Q: What does GGA-PBEsol give for LiBSiO4 (#82) (under an applied pressure of 10 GPa) (remark: without LO-TO splitting)?
A: The highest phonon wavenumber at q = 0 (without LO–TO splitting) is 1004 cm-1.